Computed values

hydroxylated α-Al2O3(0001), with 15.3 bridging OH per nm², C atom (in a molecule with no bond to the surface; bonded to H, 2 C and Hf; one of 8 alike) of intact adsorbed Hf(MeCp)2Me(OMe), coverage 0.73 per nm² by r2SCAN on r2SCAN+rVV10 geometries → Q_Bader of C (ground state) -0.15 e, final-state Bader charge of C, including the core-hole charge -1.25 e, screening electrons gained by the adsorbate with the core hole (Bader count, which overstates charge transfer) 0.06, spread of initial-state C 1s binding-energy shifts over like sites (maximum minus minimum) 0.32 eV
β-Si3N4(0001) slab terminated by 6.0 NH2 and 6.0 NH per square nanometer of surface, C atom (in a molecule with no bond to the surface; bonded to 3 H and C; one of 4 alike) of intact adsorbed SiH2(NEt2)2, θ = 0.67 nm⁻² by r2SCAN on r2SCAN+rVV10 geometries → Q_Bader of C (ground state) 0.01 e, final-state Bader charge of C, including the core-hole charge -1.08 e, screening electrons gained by the adsorbate with the core hole (Bader count, which overstates charge transfer) 0.05, spread of initial-state C 1s binding-energy shifts over like sites (maximum minus minimum) 0.30 eV